formula & space group & method & volume per atom [Å³/atom] \\
\hline
Si$_3$GeN$_4$O$_2$ & P1, no. 1 & DFT-r2SCAN & 11.7 \\